TM predicts that In6Al2O (Fm-3m) has a mean density of states in a window of roughly ±0.2 eV centred on EF of 0.449 states/eV per atom.